a-HfO2-coated a-InGa3Zn2O8, Ga vacancy with added H (charge +1; spin moment 1 μB; 1.4 Å into the amorphous InGa3Zn2O8 from the interface; nearest its centre are In at 0.9 Å, O at 1.3 Å and H at 1.9 Å) in a stack / PBEsol on HSE06 geometries (remark: atoms' shifts narrowly missed their lab check; one small model of the interface; includes a wider rearrangement of the stack; atoms move off their sites; the passivant doesn't stay bonded at the defect) / defect-induced initial-state Zn 2p binding-energy shift for one atom 3.4 Å from the defect center (higher-valued of 2 site types at that distance) 0.23 eV / defect-induced O 1s core-level binding-energy shift without final-state effects, for an individual atom 3.6 Å from the defect centre -0.67 eV / defect-induced O 1s core-level binding-energy shift without final-state effects, for an individual atom 3.7 Å from the defect centre -0.02 eV / defect-induced Ga 2p core-level binding-energy shift without final-state effects, for an individual atom 4.6 Å from the defect centre -0.21 eV / defect-induced O 1s core-level binding-energy shift without final-state effects, for an individual atom 4.6 Å from the defect centre 0.02 eV / defect-induced In 3d core-level binding-energy shift without final-state effects, for an individual atom 4.7 Å from the defect centre 0.10 eV
a-HfO2-coated a-In3GaZn2O8, O vacancy with added 2 H (charge +4; at the interface; nearest its centre are O at 1.6 Å, In at 1.7 Å and O at 2.3 Å) in a stack / PBEsol on HSE06 geometries (remark: atoms' shifts narrowly missed their lab check; one small model of the interface; includes a wider rearrangement of the stack; the passivant doesn't stay bonded at the defect) / defect-induced Zn 2p core-level binding-energy shift without final-state effects, for an individual atom 3.7 Å from the defect centre 1.10 eV / defect-induced Hf 4f core-level binding-energy shift without final-state effects, for an individual atom 3.8 Å from the defect centre 0.84 eV / defect-induced Zn 2p core-level binding-energy shift without final-state effects, for an individual atom 3.9 Å from the defect centre 0.54 eV / defect-induced O 1s core-level binding-energy shift without final-state effects, for an individual atom 4.0 Å from the defect centre 0.55 eV / defect-induced Hf 4f core-level binding-energy shift without final-state effects, for an individual atom 4.1 Å from the defect centre 0.80 eV / defect-induced O 1s core-level binding-energy shift without final-state effects, for an individual atom 4.9 Å from the defect centre 0.18 eV
a-SiO2-coated a-InGaZnO4, O vacancy with added H and F (charge +2; 2.9 Å into the amorphous InGaZnO4 from the interface; nearest its centre are Zn at 0.9 Å, F at 1.5 Å and O at 1.7 Å) in a stack / PBEsol on HSE06 geometries (remark: atoms' shifts narrowly missed their lab check; one small model of the interface; includes a wider rearrangement of the stack) / defect-induced Zn 2p core-level binding-energy shift without final-state effects, for an individual atom 0.9 Å from the defect centre 0.17 eV / defect-induced O 1s core-level binding-energy shift without final-state effects, for an individual atom 1.7 Å from the defect centre 0.50 eV / defect-induced O 1s core-level binding-energy shift without final-state effects, for an individual atom 2.0 Å from the defect centre 0.38 eV / defect-induced O 1s core-level binding-energy shift without final-state effects, for an individual atom 2.8 Å from the defect centre 1.19 eV / defect-induced O 1s core-level binding-energy shift without final-state effects, for an individual atom 2.9 Å from the defect centre 0.39 eV / defect-induced Zn 2p core-level binding-energy shift without final-state effects, for an individual atom 3.1 Å from the defect centre 0.28 eV